Relaxed structures from a DFT study of a Si dangling bond (backed by three Si) near the interface of Si2N2O on Si(001)

They can include metastable forms and reference structures, such as a clean host or a free molecule. Learned potentials proposed many of the starting structures, and made any amorphous part.

A reaction's end (H9N50O26Si161, net moment 1 μB), relaxed in r2SCAN:
246
Lattice="11.5491 0 0 0 11.5491 0 -0.0578 0.2343 28.0609" pbc="T T T"
O 7.353 7.508 0.089
N 11.34 0.185 0.166
N 3.513 3.29 0.381
Si 9.495 3.925 0.711
Si 6.542 11.478 0.668
Si 1.399 0.29 0.905
Si 5.109 3.686 0.931
Si 5.887 7.629 0.853
Si 9.708 0.092 0.991
Si 1.434 7.727 0.987
Si 2.092 3.995 1.148
Si 10.55 7.812 1.11
Si 5.831 1.8 2.108
Si 9.625 5.862 2.097
Si 5.969 9.638 2.097
Si 1.924 9.79 2.078
Si 9.545 2.066 2.242
Si 5.599 5.705 2.184
Si 9.764 9.69 2.308
Si 1.678 2.058 2.415
Si 1.961 5.932 2.407
Si 3.923 9.758 3.401
Si 3.821 1.906 3.487
Si 7.648 5.809 3.458
Si 7.642 1.985 3.589
Si 11.49 5.765 3.611
Si 7.78 9.619 3.589
Si 11.37 2.035 3.748
Si 3.864 5.91 3.717
Si 0.115 9.75 3.651
Si 3.845 0.046 4.901
Si 3.854 3.863 4.883
Si 7.681 3.929 4.902
Si 7.689 7.699 4.923
Si -0.003 7.758 4.932
Si 3.882 7.889 4.926
Si 7.706 11.584 4.922
Si 11.525 0.08 5.035
Si 11.485 3.938 5.059
Si 1.941 0.074 6.31
Si 5.77 0.065 6.271
Si 1.941 3.89 6.276
Si 5.759 3.925 6.263
Si 9.549 3.929 6.344
Si 9.612 7.743 6.305
Si 1.939 7.78 6.282
Si 5.78 7.797 6.313
Si 9.586 11.591 6.346
Si 5.774 2.006 7.628
Si 1.95 5.821 7.618
Si 5.745 5.834 7.645
Si 1.934 1.998 7.664
Si 9.588 1.991 7.676
Si 9.595 5.834 7.696
Si 1.91 9.697 7.663
Si 5.774 9.723 7.672
Si 9.585 9.671 7.692
Si -0.011 1.999 9.003
Si 3.857 2.023 9.006
Si 7.668 2.004 9.028
Si 0.02 5.797 8.986
Si 3.832 5.813 9.02
Si 7.659 5.829 9.035
Si -0.01 9.688 9.025
Si 3.84 9.714 9.026
Si 7.668 9.718 9.062
Si 0.012 7.719 10.324
Si 3.834 7.752 10.335
Si -0.01 0.091 10.368
Si 3.845 0.125 10.373
Si 7.669 0.115 10.416
Si 0.002 3.897 10.403
Si 3.825 3.904 10.426
Si 7.67 3.901 10.422
Si 7.652 7.761 10.363
Si 9.621 7.727 11.638
Si 9.623 0.104 11.733
Si 1.919 0.163 11.727
Si 5.728 7.723 11.712
Si 1.924 7.758 11.695
Si 5.735 0.127 11.778
Si 1.9 3.898 11.82
Si 5.742 3.881 11.799
Si 9.62 3.893 11.769
Si 9.631 9.653 12.949
Si 1.91 9.74 12.955
Si 5.701 9.674 12.988
Si 5.754 5.815 13.121
Si 1.927 5.873 13.117
Si 9.581 5.86 13.061
Si 9.663 1.981 13.182
Si 1.894 1.996 13.265
Si 5.726 2.01 13.26
Si 7.673 9.54 14.205
Si 3.777 9.698 14.338
Si 0.005 9.826 14.28
Si 11.497 5.995 14.39
Si 7.739 1.939 14.53
Si 3.855 5.804 14.51
Si 7.684 5.775 14.473
Si -0.028 2.041 14.694
Si 3.793 1.987 14.71
Si 7.662 11.366 15.59
Si 7.601 7.748 15.734
Si 3.779 7.806 15.72
Si -0.018 7.999 15.668
Si 0.002 4.194 15.848
Si 7.825 3.888 15.907
Si 3.8 11.442 15.907
Si 11.441 11.494 15.94
Si 3.806 4.008 16.083
Si 9.558 8.221 16.906
Si 5.848 10.692 16.89
Si 1.857 7.871 17.082
Si 5.651 8.177 17.062
Si 5.893 3.677 17.22
Si 9.366 11.119 17.163
Si 9.74 4.417 17.324
Si 1.8 4.65 17.321
Si 1.829 11.106 17.253
O 9.287 1.009 17.995
N 1.69 6.309 18.025
N 1.905 9.45 17.98
N 9.099 9.591 18.048
N 6.077 2.198 18.25
H 10.09 3.348 18.283
O 5.317 7.272 18.432
O 1.491 3.505 18.475
Si 9.766 6.581 18.462
N 1.93 0.661 18.595
N 6.303 4.699 18.619
Si 6.148 0.5 18.715
N 8.256 7.156 19.089
Si 1.725 2.207 19.406
Si 5.498 5.981 19.425
Si 8.845 1.461 19.477
Si 6.637 3.266 19.494
Si 8.291 8.853 19.471
N 11.019 7.043 19.64
N 4.849 11.213 19.59
Si 3.311 0.348 19.707
Si 1.117 6.554 19.68
Si 1.652 9.461 19.686
N 7.49 0.484 19.864
N 8.239 3.022 19.948
H 7.91 6.677 19.916
O 6.81 9.392 19.931
N 3.37 2.057 19.954
N 4.109 5.139 20.002
O 0.073 9.659 20.028
N 2.099 7.916 20.337
O 10.115 1.171 20.441
N 2.513 10.638 20.609
Si 4.119 3.413 20.662
Si 10.841 8.401 20.713
Si 5.499 10.018 20.743
O 5.711 3.115 20.836
N 1.346 5.302 20.766
O 6.265 6.481 20.833
N 0.805 2.482 20.916
N 9.223 8.798 20.933
Si 2.997 5.471 21.25
N 4.716 8.596 21.428
Si 7.472 0.352 21.583
Si 10.842 2.079 21.578
Si 8.423 3.279 21.663
O 10.035 3.507 21.764
Si 1.347 3.885 21.771
Si 3.064 8.134 21.807
N 3.064 3.875 21.882
N 6.001 11.158 21.977
H 7.687 4.456 22.098
Si 5.893 7.458 22.108
O -0.038 8.175 22.179
Si 2.404 10.791 22.286
N 8.69 10.992 22.333
N 8.021 1.788 22.473
N 3.033 6.588 22.518
Si 8.668 9.306 22.464
O 3.587 0.201 22.736
N 7.155 8.487 22.74
O 1.06 11.449 22.841
N 2.583 9.267 22.987
Si 5.112 0.353 23.213
N 10.736 1.444 23.206
Si 9.126 0.741 23.389
N 5.125 2.063 23.39
H 5.994 2.577 23.429
N 0.778 4.236 23.379
N 5.351 6.404 23.47
H 6.787 8.812 23.635
Si 11.085 8.079 23.74
O 7.915 6.062 23.836
Si 0.801 1.117 23.887
N 9.725 9.143 23.892
N 2.151 2.179 23.989
Si 3.74 5.998 24.01
N 10.513 6.505 23.968
Si 3.812 2.631 24.306
Si 11.279 5.064 24.344
N 3.466 4.343 24.475
Si 6.502 5.985 24.611
Si 2.193 9.355 24.648
Si 1.836 3.778 24.749
Si 9.17 5.923 24.804
N 0.868 8.22 24.828
N 5.417 11.367 24.799
H 1.768 10.692 24.932
N 8.521 11.604 24.897
N 9.844 4.337 24.985
H 5.276 10.41 25.095
O 6.542 4.485 25.233
Si 9.161 10.054 25.233
O 0.54 0.689 25.437
N 3.153 6.815 25.411
N 0.838 5.342 25.714
O 6.402 7.137 25.767
O 3.424 9.313 25.775
Si 1.413 6.971 25.916
N 4.119 2.065 25.969
O 8.033 9.193 26.036
Si 5.416 0.976 26.058
N 6.86 1.965 26.149
O 8.826 6.606 26.228
O 10.371 10.495 26.273
Si 8.254 0.996 26.376
N 9.795 1.751 26.353
N 1.625 3.14 26.393
Si 9.749 3.45 26.435
Si 10.974 0.492 26.546
Si 6.865 3.633 26.6
Si 7.689 7.711 26.588
H 11.296 7.236 26.688
Si 3.521 7.937 26.655
Si 2.952 2.375 27.169
H 10.447 9.169 27.217
Si 0.817 4.363 27.259
N 8.363 3.884 27.368
N 1.979 7.644 27.436
O 5.46 11.652 27.447
O 10.176 8.278 27.548
O 5.776 4.243 27.587
N 10.776 4.047 27.666
O 4.695 8.012 27.738
O 2.451 0.942 27.821
N 8.149 0.277 28.005

A reaction's end (H9N50O26Si161, net moment 1 μB), relaxed in r2SCAN:
246
Lattice="11.5491 0 0 0 11.5491 0 -0.0578 0.2343 28.0609" pbc="T T T"
O 7.369 7.472 0.07
N 11.318 0.231 0.166
N 3.505 3.317 0.345
Si 9.469 3.885 0.724
Si 6.54 11.49 0.674
Si 1.375 0.345 0.881
Si 5.102 3.686 0.919
Si 5.913 7.628 0.869
Si 9.688 0.126 0.973
Si 1.762 7.756 0.984
Si 2.09 3.997 1.14
Si 10.088 7.805 1.181
H 0.193 7.684 1.324
Si 5.816 1.804 2.108
Si 5.966 9.648 2.095
Si 1.948 9.857 2.063
Si 5.59 5.697 2.183
Si 9.549 5.775 2.162
Si 9.525 2.063 2.264
Si 9.681 9.764 2.323
Si 1.68 2.074 2.422
Si 2.004 5.918 2.41
Si 3.929 9.772 3.403
Si 3.818 1.914 3.494
Si 7.597 5.776 3.501
Si 7.618 1.987 3.602
Si 11.492 5.791 3.587
Si 7.734 9.648 3.629
Si 0.093 9.729 3.605
Si 11.365 2.035 3.745
Si 3.881 5.9 3.747
Si 3.841 0.053 4.912
Si 3.853 3.853 4.909
Si 7.655 3.913 4.943
Si 7.674 7.7 4.934
Si 11.532 7.763 4.927
Si 3.876 7.897 4.929
Si 7.676 0.052 4.955
Si 11.512 0.068 5.011
Si 11.486 3.95 5.042
Si 1.924 0.07 6.303
Si 5.749 0.074 6.304
Si 1.93 3.893 6.283
Si 5.743 3.914 6.302
Si 9.552 3.935 6.343
Si 1.928 7.784 6.279
Si 5.768 7.803 6.326
Si 9.601 7.75 6.31
Si 9.58 11.594 6.344
Si 1.938 5.826 7.619
Si 1.919 1.994 7.663
Si 5.755 2.005 7.661
Si 9.592 1.995 7.674
Si 5.734 5.839 7.656
Si 9.589 5.838 7.696
Si 1.901 9.698 7.662
Si 5.762 9.723 7.687
Si 9.576 9.675 7.692
Si -0.018 1.999 9.011
Si 3.836 2.023 9.02
Si 7.669 2.005 9.031
Si 0.011 5.802 8.991
Si 3.819 5.817 9.027
Si 7.653 5.831 9.037
Si -0.018 9.69 9.027
Si 3.827 9.714 9.035
Si 7.662 9.72 9.068
Si 0.006 7.723 10.331
Si 3.824 7.754 10.344
Si -0.014 0.091 10.374
Si 3.833 0.124 10.384
Si 7.667 0.116 10.422
Si -0.004 3.901 10.408
Si 3.811 3.907 10.434
Si 7.667 3.902 10.426
Si 7.648 7.762 10.369
Si 9.616 7.728 11.645
Si 9.619 0.104 11.738
Si 1.912 0.164 11.735
Si 5.722 7.724 11.716
Si 1.916 7.759 11.703
Si 5.73 0.129 11.78
Si 1.891 3.902 11.828
Si 5.735 3.881 11.799
Si 9.615 3.894 11.773
Si 1.906 9.742 12.961
Si 5.698 9.677 12.991
Si 9.628 9.654 12.955
Si 5.749 5.815 13.123
Si 1.921 5.874 13.124
Si 9.578 5.86 13.067
Si 9.661 1.982 13.184
Si 1.888 1.998 13.27
Si 5.722 2.011 13.262
Si 7.67 9.542 14.21
Si 3.775 9.701 14.343
Si 0.002 9.826 14.285
Si 11.494 5.993 14.398
Si 7.737 1.94 14.532
Si 3.852 5.804 14.515
Si 7.681 5.776 14.477
Si 3.79 1.99 14.713
Si 11.517 2.042 14.699
Si 7.662 11.369 15.596
Si 7.602 7.75 15.737
Si 3.78 7.808 15.722
Si -0.019 7.999 15.671
Si 7.826 3.888 15.908
Si 0.002 4.189 15.855
Si 3.798 11.448 15.912
Si 11.439 11.496 15.942
Si 3.806 4.006 16.09
Si 9.561 8.223 16.909
Si 5.847 10.695 16.893
Si 1.857 7.873 17.08
Si 5.653 8.183 17.06
Si 5.897 3.674 17.221
Si 9.369 11.12 17.166
Si 9.742 4.418 17.328
Si 1.8 4.649 17.328
Si 1.826 11.115 17.254
O 9.293 1.013 17.997
N 1.689 6.31 18.029
N 1.904 9.455 17.979
N 9.107 9.592 18.056
N 6.084 2.199 18.261
H 10.087 3.353 18.294
O 5.318 7.275 18.431
O 1.493 3.518 18.5
Si 9.771 6.583 18.463
N 1.93 0.672 18.602
N 6.309 4.699 18.619
Si 6.158 0.5 18.718
N 8.261 7.155 19.092
Si 1.728 2.215 19.422
Si 5.503 5.982 19.415
Si 8.854 1.464 19.479
Si 6.643 3.27 19.5
Si 8.303 8.849 19.477
N 11.02 7.053 19.646
N 4.859 11.219 19.6
Si 3.318 0.351 19.703
Si 1.112 6.563 19.677
Si 1.653 9.463 19.68
N 7.503 0.481 19.868
H 7.917 6.674 19.917
O 6.818 9.388 19.927
N 3.373 2.057 19.967
N 8.243 3.022 19.96
N 4.107 5.143 19.991
O 0.077 9.663 20.035
N 2.105 7.917 20.333
O 10.127 1.177 20.441
N 2.518 10.638 20.599
Si 4.118 3.42 20.66
Si 10.849 8.406 20.725
Si 5.512 10.013 20.737
O 5.711 3.13 20.841
N 1.331 5.321 20.781
O 6.275 6.476 20.822
N 0.809 2.498 20.947
N 9.228 8.785 20.947
Si 2.994 5.48 21.23
N 4.727 8.592 21.425
Si 7.495 0.337 21.582
Si 10.845 2.075 21.589
Si 8.431 3.27 21.674
O 10.042 3.503 21.788
Si 1.336 3.917 21.789
Si 3.074 8.133 21.797
N 3.054 3.888 21.871
N 6.029 11.132 21.981
H 7.684 4.439 22.112
Si 5.909 7.454 22.093
O -0.017 8.2 22.192
Si 2.418 10.784 22.27
N 8.715 10.981 22.332
N 8.036 1.775 22.48
N 3.042 6.586 22.509
Si 8.684 9.297 22.481
N 7.163 8.482 22.745
O 3.611 11.729 22.721
O 1.068 11.415 22.847
N 2.588 9.263 22.973
Si 5.135 0.319 23.211
N 10.75 1.427 23.212
Si 9.132 0.723 23.401
N 5.173 2.031 23.368
H 6.052 2.53 23.397
N 5.37 6.373 23.435
N 0.816 4.293 23.456
H 6.758 8.853 23.606
O 7.926 6.039 23.805
Si 11.108 8.091 23.754
Si 0.806 1.082 23.886
N 2.198 2.119 23.946
N 10.533 6.513 23.945
N 9.738 9.136 23.915
Si 3.769 5.961 23.967
Si 3.88 2.598 24.285
N 3.504 4.304 24.43
Si 11.333 5.13 24.458
Si 6.513 5.958 24.579
Si 2.218 9.368 24.63
Si 1.9 3.663 24.652
Si 9.187 5.915 24.757
N 5.407 11.354 24.809
N 0.899 8.229 24.855
N 8.506 11.581 24.893
N 9.881 4.354 25.006
H 1.824 10.706 24.966
H 5.223 10.407 25.112
O 6.554 4.47 25.218
Si 9.193 10.048 25.272
N 3.217 6.765 25.398
O 0.57 0.726 25.454
O 6.398 7.117 25.731
O 3.516 9.282 25.682
N 0.63 5.595 25.935
Si 1.534 7.006 25.897
N 4.118 2.068 25.955
O 8.03 9.197 26.049
Si 5.411 0.968 26.066
N 6.851 1.957 26.137
O 8.837 6.637 26.18
N 9.788 1.751 26.318
N 1.625 3.271 26.324
O 10.395 10.522 26.263
Si 8.251 0.989 26.356
Si 9.755 3.444 26.442
Si 10.971 0.491 26.536
Si 6.864 3.622 26.593
Si 7.659 7.718 26.556
Si 3.625 7.937 26.599
Si 2.934 2.439 27.126
H 10.112 7.314 27.132
Si 0.788 4.434 27.272
N 8.359 3.881 27.358
N 2.078 7.699 27.395
O 5.443 11.657 27.459
O 5.772 4.238 27.572
O 10.198 8.148 27.62
N 10.772 3.998 27.701
O 4.768 8.036 27.702
O 2.382 1.022 27.763
N 8.138 0.294 27.992

A reaction's end (H9N50O26Si161, net moment 1 μB), relaxed in r2SCAN:
246
Lattice="11.5491 0 0 0 11.5491 0 -0.0578 0.2343 28.0609" pbc="T T T"
O 7.363 7.506 0.079
N 11.326 0.174 0.162
N 3.503 3.313 0.341
Si 9.483 3.891 0.733
Si 6.536 11.477 0.686
Si 1.39 0.31 0.895
Si 5.104 3.688 0.909
Si 5.901 7.632 0.884
Si 9.696 0.086 1.003
Si 1.5 7.737 0.987
Si 2.09 4.001 1.148
Si 10.661 7.773 1.202
Si 5.827 1.807 2.1
Si 9.656 5.838 2.085
Si 5.978 9.643 2.112
Si 1.941 9.81 2.069
Si 5.619 5.692 2.179
Si 9.545 2.052 2.258
Si 9.769 9.671 2.28
Si 1.68 2.066 2.412
Si 1.986 5.937 2.402
Si 7.671 5.812 3.44
Si 3.932 9.76 3.402
Si 3.823 1.911 3.485
Si 7.637 1.981 3.59
Si 11.512 5.791 3.606
Si 7.798 9.612 3.585
Si 0.121 9.747 3.637
Si 11.376 2.032 3.747
Si 3.885 5.907 3.716
Si 3.855 0.048 4.901
Si 3.863 3.862 4.886
Si 7.694 3.934 4.892
Si 7.703 7.695 4.924
Si 0.01 7.765 4.94
Si 3.894 7.889 4.927
Si 7.715 11.578 4.919
Si 11.531 0.079 5.031
Si 11.499 3.945 5.048
Si 1.949 0.072 6.307
Si 5.78 0.061 6.271
Si 1.948 3.891 6.276
Si 5.773 3.926 6.259
Si 9.563 3.933 6.336
Si 9.624 7.748 6.31
Si 1.953 7.784 6.286
Si 5.792 7.798 6.313
Si 9.594 11.594 6.344
Si 5.786 2.006 7.623
Si 1.958 5.823 7.617
Si 5.756 5.834 7.641
Si 1.942 1.997 7.659
Si 9.6 1.995 7.669
Si 9.605 5.835 7.692
Si 1.926 9.698 7.662
Si 5.781 9.72 7.672
Si 9.592 9.673 7.688
Si -0.001 1.998 8.999
Si 3.868 2.022 9.001
Si 7.68 2.004 9.024
Si 0.028 5.797 8.984
Si 3.842 5.812 9.018
Si 7.669 5.828 9.031
Si 0 9.688 9.02
Si 3.851 9.714 9.03
Si 7.677 9.719 9.061
Si 0.02 7.72 10.323
Si 3.843 7.751 10.336
Si 0 0.09 10.365
Si 3.855 0.126 10.373
Si 7.678 0.115 10.415
Si 0.012 3.897 10.401
Si 3.834 3.902 10.424
Si 7.679 3.9 10.42
Si 7.661 7.76 10.362
Si 9.63 7.724 11.638
Si 9.632 0.102 11.729
Si 1.928 0.164 11.724
Si 5.737 7.72 11.711
Si 1.932 7.756 11.694
Si 5.745 0.127 11.776
Si 1.909 3.896 11.816
Si 5.75 3.879 11.795
Si 9.63 3.89 11.766
Si 9.639 9.651 12.947
Si 1.919 9.741 12.951
Si 5.708 9.673 12.986
Si 5.762 5.811 13.119
Si 1.935 5.869 13.114
Si 9.59 5.856 13.06
Si 9.671 1.978 13.178
Si 1.902 1.995 13.262
Si 5.734 2.008 13.257
Si 7.68 9.537 14.204
Si 3.784 9.696 14.338
Si 0.013 9.822 14.278
Si 11.507 5.987 14.39
Si 7.747 1.936 14.528
Si 3.862 5.799 14.509
Si 7.692 5.771 14.472
Si -0.02 2.037 14.693
Si 3.801 1.985 14.708
Si 7.669 11.364 15.589
Si 7.608 7.744 15.732
Si 3.786 7.801 15.717
Si -0.009 7.994 15.664
Si 0.01 4.184 15.85
Si 7.832 3.882 15.906
Si 3.805 11.443 15.908
Si 11.447 11.491 15.938
Si 3.812 4.002 16.083
Si 9.568 8.218 16.901
Si 5.854 10.687 16.886
Si 1.864 7.865 17.077
Si 5.658 8.174 17.057
Si 5.899 3.668 17.215
Si 9.374 11.117 17.16
Si 9.748 4.412 17.323
Si 1.806 4.642 17.323
Si 1.833 11.107 17.251
O 9.291 1.007 17.997
N 1.694 6.302 18.03
N 1.913 9.446 17.979
N 9.11 9.587 18.05
N 6.081 2.191 18.259
H 10.091 3.351 18.294
O 5.319 7.269 18.433
O 1.502 3.511 18.499
Si 9.773 6.577 18.456
N 1.934 0.661 18.604
N 6.304 4.691 18.619
Si 6.155 0.492 18.71
N 8.262 7.15 19.085
Si 1.731 2.206 19.418
Si 5.5 5.974 19.415
Si 8.848 1.46 19.475
Si 6.636 3.262 19.497
Si 8.301 8.845 19.463
N 11.021 7.046 19.644
N 4.858 11.209 19.596
Si 3.318 0.342 19.705
Si 1.115 6.553 19.675
Si 1.66 9.454 19.678
N 7.497 0.478 19.867
H 7.915 6.669 19.909
O 6.818 9.382 19.927
N 3.373 2.047 19.974
N 8.239 3.018 19.958
N 4.107 5.136 20.001
O 0.082 9.66 20.029
N 2.104 7.909 20.338
O 10.119 1.171 20.443
N 2.525 10.626 20.604
Si 4.117 3.411 20.666
Si 10.85 8.403 20.713
Si 5.508 10.005 20.734
O 5.711 3.121 20.844
N 1.331 5.314 20.785
O 6.275 6.466 20.825
N 0.807 2.491 20.941
N 9.229 8.787 20.934
Si 2.993 5.47 21.241
N 4.724 8.582 21.428
Si 7.481 0.339 21.579
Si 10.842 2.075 21.581
Si 8.427 3.271 21.669
O 10.039 3.501 21.784
Si 1.334 3.906 21.787
Si 3.071 8.122 21.802
N 3.051 3.877 21.879
N 6.018 11.129 21.981
H 7.689 4.445 22.116
Si 5.903 7.443 22.093
O -0.023 8.202 22.187
Si 2.413 10.769 22.275
N 8.698 10.979 22.336
N 8.027 1.777 22.476
N 3.038 6.578 22.52
Si 8.674 9.293 22.459
N 7.157 8.478 22.735
O 3.599 11.717 22.74
O 1.056 11.402 22.834
N 2.588 9.25 22.983
Si 5.126 0.312 23.217
N 10.743 1.427 23.205
Si 9.129 0.732 23.388
N 5.16 2.024 23.375
H 6.035 2.528 23.4
N 5.367 6.361 23.444
N 0.802 4.273 23.451
H 6.732 8.886 23.57
Si 11.109 8.093 23.746
Si 0.794 1.064 23.879
O 7.934 6.073 23.863
N 9.724 9.132 23.903
N 2.18 2.103 23.961
Si 3.757 5.96 23.987
N 10.536 6.517 23.955
Si 3.867 2.588 24.297
N 3.486 4.297 24.443
Si 11.329 5.121 24.451
Si 6.503 5.925 24.584
Si 2.221 9.362 24.641
Si 1.882 3.653 24.665
Si 9.204 5.941 24.798
N 5.41 11.34 24.814
N 0.878 8.243 24.868
H 1.847 10.712 24.943
N 8.516 11.597 24.894
N 9.87 4.368 25.022
H 5.186 10.401 25.119
O 6.557 4.43 25.195
Si 9.133 10.051 25.221
O 0.52 0.646 25.429
N 3.203 6.778 25.41
O 3.49 9.283 25.724
O 6.386 7.051 25.769
N 0.641 5.569 25.918
Si 1.516 7 25.904
N 4.111 2.052 25.961
O 8 9.195 26.039
Si 5.404 0.953 26.076
N 6.845 1.941 26.15
O 8.9 6.745 26.22
N 9.786 1.736 26.329
N 1.609 3.241 26.33
O 10.341 10.45 26.295
Si 8.244 0.986 26.383
Si 9.754 3.436 26.449
Si 10.959 0.475 26.553
Si 6.864 3.609 26.592
Si 7.605 7.724 26.57
Si 3.574 7.937 26.651
H 9.969 7.552 26.923
Si 2.927 2.424 27.138
H 10.495 9.174 27.085
Si 0.79 4.422 27.277
N 8.358 3.884 27.352
N 2.021 7.687 27.413
O 10.421 8.241 27.499
O 5.444 11.637 27.464
O 5.763 4.238 27.551
N 10.776 3.979 27.697
O 4.748 8.025 27.722
O 2.382 1 27.764
N 8.142 0.273 28.002

A reaction's end (H9N50O26Si161, net moment 1 μB), relaxed in r2SCAN:
246
Lattice="11.5491 0 0 0 11.5491 0 -0.0578 0.2343 28.0609" pbc="T T T"
O 7.356 7.478 0.108
N 11.314 0.173 0.17
N 3.513 3.28 0.369
Si 9.5 3.894 0.738
Si 10.757 7.281 0.653
Si 6.537 11.473 0.672
Si 1.376 0.29 0.896
Si 5.106 3.676 0.926
Si 5.902 7.632 0.868
Si 1.503 7.717 0.919
Si 9.679 0.098 0.999
Si 2.095 3.987 1.144
Si 1.902 9.777 2.043
Si 5.822 1.794 2.112
Si 9.631 5.837 2.123
Si 5.95 9.642 2.109
Si 5.587 5.7 2.18
Si 9.528 2.053 2.253
Si 1.669 2.051 2.41
Si 1.976 5.932 2.388
Si 9.653 9.786 2.389
Si 3.892 9.748 3.392
Si 3.809 1.896 3.486
Si 7.636 5.829 3.455
Si 7.627 1.988 3.598
Si 11.503 5.734 3.604
Si 0.075 9.673 3.591
Si 7.714 9.658 3.647
Si 11.361 2.004 3.743
Si 3.861 5.899 3.722
Si 3.846 3.851 4.884
Si 7.676 3.94 4.899
Si 7.669 7.707 4.934
Si 11.532 7.721 4.922
Si 3.868 7.882 4.925
Si 3.821 11.583 4.899
Si 7.661 0.063 4.965
Si 11.502 11.572 4.993
Si 11.489 3.908 5.054
Si 1.912 0.052 6.295
Si 5.729 0.074 6.297
Si 1.937 3.872 6.28
Si 5.752 3.924 6.263
Si 9.549 3.922 6.337
Si 9.602 7.733 6.302
Si 1.923 7.768 6.277
Si 5.761 7.795 6.321
Si 9.576 11.578 6.336
Si 5.754 2.014 7.641
Si 1.941 5.809 7.615
Si 5.732 5.83 7.649
Si 1.921 1.977 7.658
Si 9.586 1.981 7.666
Si 9.588 5.824 7.693
Si 1.899 9.683 7.659
Si 5.76 9.72 7.679
Si 9.577 9.661 7.689
Si -0.019 1.991 9.001
Si 3.839 2.019 9.012
Si 7.664 1.993 9.022
Si 0.013 5.788 8.985
Si 3.82 5.805 9.023
Si 7.652 5.82 9.033
Si -0.018 9.679 9.023
Si 3.827 9.705 9.029
Si 7.661 9.709 9.061
Si 0.009 7.71 10.323
Si 3.827 7.744 10.338
Si 3.84 0.117 10.374
Si 7.667 0.106 10.415
Si -0.002 3.889 10.403
Si 3.813 3.898 10.431
Si 7.667 3.89 10.419
Si 7.648 7.752 10.362
Si -0.014 11.632 10.366
Si 9.619 7.718 11.638
Si 1.915 0.156 11.727
Si 1.92 7.749 11.697
Si 5.725 7.714 11.711
Si 9.621 11.645 11.732
Si 5.733 0.117 11.777
Si 1.893 3.892 11.825
Si 5.738 3.87 11.795
Si 9.617 3.885 11.768
Si 9.633 9.644 12.949
Si 1.911 9.733 12.955
Si 5.703 9.665 12.988
Si 5.755 5.805 13.118
Si 1.925 5.866 13.12
Si 9.582 5.852 13.061
Si 9.665 1.972 13.181
Si 1.894 1.988 13.266
Si 5.727 2.001 13.258
Si 7.676 9.532 14.205
Si 3.78 9.691 14.338
Si 0.007 9.817 14.281
Si 11.498 5.986 14.393
Si 7.742 1.931 14.529
Si 3.858 5.795 14.509
Si 7.686 5.767 14.472
Si -0.026 2.033 14.696
Si 3.796 1.979 14.709
Si 7.67 11.359 15.59
Si 7.61 7.74 15.734
Si 3.787 7.798 15.718
Si -0.01 7.991 15.669
Si 7.833 3.88 15.905
Si 0.01 4.184 15.85
Si 3.806 11.435 15.908
Si 11.448 11.486 15.941
Si 3.815 3.998 16.084
Si 9.569 8.213 16.908
Si 5.856 10.685 16.891
Si 1.867 7.861 17.082
Si 5.66 8.172 17.059
Si 5.904 3.666 17.218
Si 9.377 11.113 17.162
Si 9.749 4.411 17.326
Si 1.81 4.639 17.324
Si 1.838 11.098 17.255
O 9.298 1.004 17.993
N 1.701 6.299 18.027
N 1.92 9.441 17.981
N 9.113 9.584 18.048
N 6.092 2.19 18.253
H 10.098 3.341 18.284
O 5.327 7.265 18.429
O 1.505 3.498 18.483
Si 9.783 6.575 18.466
N 1.943 0.652 18.601
N 6.32 4.691 18.614
Si 6.165 0.492 18.717
N 8.272 7.15 19.092
Si 1.74 2.199 19.412
Si 5.512 5.972 19.416
Si 8.862 1.458 19.476
Si 6.654 3.261 19.493
Si 8.313 8.846 19.474
N 11.035 7.039 19.646
N 4.869 11.205 19.596
Si 3.328 0.337 19.707
Si 1.131 6.548 19.682
Si 1.673 9.451 19.686
N 7.508 0.478 19.865
H 7.923 6.67 19.917
O 6.831 9.383 19.935
N 3.386 2.045 19.958
N 8.255 3.018 19.951
N 4.121 5.126 19.988
O 0.095 9.652 20.031
N 2.121 7.905 20.338
O 10.135 1.169 20.436
N 2.534 10.627 20.61
Si 4.134 3.403 20.658
Si 10.864 8.396 20.721
Si 5.522 10.009 20.746
O 5.727 3.113 20.837
N 1.357 5.301 20.776
O 6.279 6.47 20.822
N 0.823 2.479 20.927
N 9.247 8.792 20.933
Si 3.014 5.462 21.236
N 4.742 8.588 21.435
Si 7.496 0.342 21.582
Si 10.858 2.073 21.579
Si 8.441 3.274 21.666
O 10.053 3.501 21.77
Si 1.361 3.886 21.781
Si 3.09 8.124 21.807
N 3.078 3.869 21.876
N 6.028 11.143 21.981
H 7.706 4.452 22.106
Si 5.926 7.446 22.102
O -0.01 8.184 22.19
Si 2.422 10.776 22.285
N 8.717 10.984 22.33
N 8.041 1.781 22.472
N 3.079 6.572 22.507
Si 8.697 9.298 22.466
N 7.189 8.47 22.738
O 3.611 11.721 22.745
O 1.077 11.43 22.845
N 2.587 9.25 22.986
Si 5.138 0.329 23.219
N 10.755 1.435 23.206
Si 9.142 0.734 23.39
N 5.152 2.041 23.384
H 6.023 2.553 23.424
N 0.804 4.241 23.406
N 5.411 6.378 23.46
H 6.83 8.77 23.646
Si 11.116 8.074 23.753
Si 0.813 1.098 23.889
O 7.969 6.064 23.884
N 9.748 9.133 23.9
N 2.178 2.149 23.973
Si 3.805 5.962 23.975
N 10.548 6.502 23.954
Si 3.845 2.604 24.3
Si 11.32 5.083 24.384
N 3.494 4.318 24.457
Si 6.546 5.974 24.625
Si 2.204 9.35 24.646
Si 1.871 3.727 24.718
Si 9.228 5.96 24.848
N 5.436 11.356 24.809
N 0.895 8.193 24.866
H 1.762 10.677 24.948
N 8.524 11.597 24.887
N 9.886 4.365 25.035
H 5.291 10.401 25.106
O 6.558 4.47 25.232
Si 9.169 10.051 25.232
O 0.551 0.698 25.446
N 3.261 6.801 25.375
O 3.471 9.312 25.732
N 0.804 5.427 25.783
O 6.457 7.111 25.791
Si 1.57 6.942 25.861
N 4.117 2.05 25.965
O 8.007 9.224 26.025
Si 5.419 0.967 26.067
N 6.859 1.959 26.151
O 8.943 6.736 26.246
N 9.789 1.742 26.335
O 10.391 10.491 26.252
Si 8.251 0.987 26.368
N 1.629 3.174 26.367
Si 10.97 0.488 26.544
Si 9.765 3.438 26.457
Si 6.878 3.627 26.605
Si 7.72 7.745 26.617
Si 3.604 7.948 26.623
Si 2.942 2.379 27.155
Si 0.812 4.382 27.266
N 8.374 3.893 27.372
N 2.07 7.619 27.381
H 10.277 9.383 27.472
O 5.447 11.65 27.457
O 5.779 4.232 27.585
H 10.994 6.524 27.637
N 10.797 3.964 27.708
O 4.75 8.064 27.721
O 2.412 0.953 27.798
N 8.137 0.277 27.998
O 9.814 8.716 28.02
